Nb2 Ta9 (space group C2/m, no. 12) was studied in PET-OMAD-S (machine-learned potential), where its lowest optical-branch frequency at the BZ center (negative for an imaginary mode) equals 55.80 1/cm.